First-principles data

When a freestanding sheet of CdI2-type nickel(IV) oxide (1 ML) is calculated with vdW-DF, the ionization potential is 8.49 eV.
We ran PBEsol on the point defect N_{C} (site 6 of 6) in TiSiC2 (#156) (substitution level 1/18) (remark: doubtful: the moment doesn't fit the electron count, so bands are partly filled on this k-mesh) and found that its calculated max. energy gap near EF is 0.912 eV and its calculated occupied-unoccupied gap is 0.000 eV.
We ran rVV10 on InGa2N3 (Fmm2) and found that its b-axis length is 10.37 angstrom, its lattice constant c is 5.702 angstrom, its density is 5.502 g/cm³, its average nearest-neighbor distance ⟨dNN⟩ is 1.910 angstrom and its average bond length from In to its 3 closest atoms is 2.099 angstrom.
When a (010) slab of ordered Ga0.5Al0.5N (#8) (4.8-Å-thick slab) is calculated with HSE06@PBE, the electron affinity (EA) is 3.58 eV.